| formula | symmetry | theory | bandgap (r2SCAN, SOC not included) [eV] |
|---|---|---|---|
| C₇H₅Cl₂NO₂ | P2₁2₁2₁, #19 | r²SCAN | 3.88 |